Computed values

According to TASK, interstitial O near the interface of amorphous SiO2 on amorphous InGaZnO4 (1.2 Å into the amorphous InGaZnO4 from interface 1, bonded to 1 In + 1 O at charge +2, bonded to 2 Ga + 1 In at charge -2) (remark: one site in one model; a metastable level in HSE06; the glass itself may hold the carrier; not converged with the cell's size; the same calculation in HSE06 missed its lab check) has a -1/-2 trap level above the valence band edge of amorphous InGaZnO$_4$ of 0.71 eV.